Compound & Symmetry & System & Theory & Remark & Formation energy [eV] \\
\hline
Ba2Pd4AuGe3 & P-4m2 & neutral Pd-on-Ge antisite (4-fold site), 30-atom cell, from the pure elements & DFT-HSE06 & doubtful: it includes the strain energy of another functional's geometry & -0.45 \\
PbSnS2 & P-1 & neutral S-on-Sn antisite, 32-atom cell, from the pure elements & DFT-r2SCAN & doubtful: the cells may differ in a second way, such as a distortion that only some of them made, so their differences needn't come from the stated change & 0.90 \\
Ca$_2$SnBiO$_6$ & R3, no. 146 & neutral Sn on the Ca site (Sn$_\text{Ca}$) (site 1 of 2), 30-atom cell, from the pure elements & r2SCAN+SOC & - & 1.49 \\
Mg$_2$AuAg & P4/mmm, no. 123 & neutral Ag monovacancy (V$_\text{Ag}$), 32-atom cell, from the pure elements & r2SCAN-L & doubtful: it includes the strain energy of another functional's geometry & 0.40 \\
BaIr$_2$GaSn & P4/nmm, no. 129 & neutral Ga monovacancy (V$_\text{Ga}$), 30-atom cell, from the pure elements & DFT-r2SCAN & - & 2.34 \\
Ga$_6$PSb$_5$ & Pm, no. 6 & neutral Sb monovacancy (V$_\text{Sb}$) (site 2 of 5), 24-atom cell, from the pure elements & PET-OMat-S (machine-learned potential) & - & 2.29 \\
ordered Si$_{0.5}$Ge$_{0.25}$Sn$_{0.25}$ & Pmm2, no. 25 & neutral Sn monovacancy (V$_\text{Sn}$), under +1.5% of biaxial strain in the (001) plane ({001} on the underlying tetragonal axes), 32-atom cell, from the pure elements & MACE-MPA-0 (machine-learned potential) & - & 1.79 \\
In$_8$N$_3$As$_5$ & Pmm2, no. 25 & neutral In on the As site (In$_\text{As}$) (site 2 of 3), 32-atom cell, from the pure elements & DFT-PBEsol & - & 1.62 \\
In2Ga3P3Sb2 & Cm & neutral Sb-on-Ga antisite (next to 4 P), 30-atom cell, from the pure elements & MACE-MPA-0 (machine-learned potential) & - & 1.20 \\
La$_8$SnSb$_3$Te$_4$ & R$\bar{3}$m, no. 166 & neutral Te monovacancy (V$_\text{Te}$) (site 1 of 2), 32-atom cell, from the pure elements & MS1 & doubtful: it includes the strain energy of another functional's geometry & 4.20 \\
infinite-layer BaCuO$_2$ & - & neutral O monovacancy (V$_\text{O}$), 32-atom cell, from the pure elements & DFT (LDA) & doubtful: it includes the strain energy of another functional's geometry & 2.37 \\
Fr$_3$Cu$_3$As$_2$ & R$\bar{3}$m, no. 166 & neutral H interstitial (H$_\text{i}$), 32-atom cell, from the pure elements & DFT-HSE06 & doubtful: it includes the strain energy of another functional's geometry & 1.61 \\
ordered Cs2Rb0.5K0.5Sb & P-6m2 & neutral potassium-on-rubidium antisite, 32 atoms per supercell, pure elements as reference & DFT-r2SCAN & - & -0.09 \\
CaMn$_4$Al$_8$ & Immm, no. 71 & neutral Al monovacancy (V$_\text{Al}$) (14-fold site), 26-atom cell, from the pure elements & DFT-HSE06 & doubtful: it includes the strain energy of another functional's geometry & -6.20 \\
Mg$_4$CdZn$_3$O$_8$ & P3m1, no. 156 & neutral O monovacancy (V$_\text{O}$) (site 2 of 8), 48-atom cell, from the pure elements & r2SCAN+D3(BJ) & - & 5.14 \\
ilmenite CdSnO$_3$ & R$\bar{3}$, no. 148 & neutral native Cd interstitial (Cd$_\text{i}$), 40-atom cell, from the pure elements & r2SCAN+D3(BJ) & doubtful: the cell, or its vacuum, may be too small for this result & 3.13 \\
Hf$_2$V$_2$C$_3$N & Pmmm, no. 47 & neutral vanadium monovacancy (v$_\text{V}$) (next to 4 C and 2 N), 32-atom cell, from the pure elements & vdW-DF-cx & doubtful: it includes the strain energy of another functional's geometry & 3.87 \\
Y$_6$Ge$_2$SbSe$_3$ & P$\bar{1}$, no. 2 & neutral Ge monovacancy (V$_\text{Ge}$), 36-atom cell, from the pure elements & PET-MAD-S 1.6 (machine-learned potential) & - & 2.92 \\
WMoIrAg & Pmm2, no. 25 & neutral Mo on the W site (Mo$_\text{W}$) (next to 6 Ag, 2 Ir and 4 W), 32-atom cell, from the pure elements & r2SCAN+D3(BJ)-ATM+SOC & doubtful: it includes the strain energy of another functional's geometry & -0.34 \\
Al$_7$P$_4$As$_3$ & Cm, no. 8 & neutral Al monovacancy (V$_\text{Al}$) (site 4 of 7), 42-atom cell, from the pure elements & vdW-DF2 & doubtful: it includes the strain energy of another functional's geometry & 4.95 \\
Sc$_2$MoGa$_5$ & I4mm, no. 107 & neutral Mo monovacancy (V$_\text{Mo}$), 32-atom cell, from the pure elements & DFT-PBEsol & - & 1.00 \\
Ru$_2$RhAl$_3$ & P$\bar{3}$m1, no. 164 & neutral Al monovacancy (V$_\text{Al}$) (next to 2 Rh and 6 Ru), 36-atom cell, from the pure elements & DFT-r2SCAN & - & 4.73 \\
SrZrCu$_{10}$ & Pmmm, no. 47 & neutral Cu monovacancy (V$_\text{Cu}$) (site 4 of 5), 24-atom cell, from the pure elements & DFT-r2SCAN & - & 0.86 \\
PbSn2ZnS4 & Cm & neutral Sn vacancy (3-fold site), 32-atom cell, from the pure elements & DFT-PBEsol & - & 1.79 \\
ordered GeSe$_{0.4}$Te$_{0.6}$ & Cm, no. 8 & neutral Ge monovacancy (V$_\text{Ge}$) (site 4 of 5), 30-atom cell, from the pure elements & WC & doubtful: it includes the strain energy of another functional's geometry & 0.86 \\
ordered Ta$_{0.625}$Nb$_{0.375}$C & P4/mmm, no. 123 & neutral Nb monovacancy (V$_\text{Nb}$) (site 1 of 2), 32-atom cell, from the pure elements & r2SCAN+SOC & doubtful: it includes the strain energy of another functional's geometry & 3.99 \\
UNi5 & F-43m & neutral H interstitial, 24-atom cell, Ni-rich & DFT-PBEsol & - & -0.17 \\
BaAgAuS$_2$ & C2/m, no. 12 & neutral native Ba interstitial (Ba$_\text{i}$), 30-atom cell, from the pure elements & DFT-HSE06 & doubtful: it includes the strain energy of another functional's geometry & 0.73 \\
ZrTi$_3$N & Pm$\bar{3}$m, no. 221 & neutral Ti on the Zr site (Ti$_\text{Zr}$), 35-atom cell, from the pure elements & DFT-HSE06 & doubtful: it includes the strain energy of another functional's geometry & -0.28 \\
La2Rh4InSn3 & P-4m2 & neutral Rh interstitial, 30-atom cell, from the pure elements & MS1 & doubtful: it includes the strain energy of another functional's geometry & 0.80 \\
Ba8Au2AgP & P2/m & neutral N interstitial, 24-atom cell, from the pure elements & DFT-HSE06 & doubtful: it includes the strain energy of another functional's geometry & -0.38 \\
TaRuPtPd & Pmmm, no. 47 & neutral Ru on the Ta site (Ru$_\text{Ta}$), 32-atom cell, from the pure elements & DFT-r2SCAN & - & 3.57 \\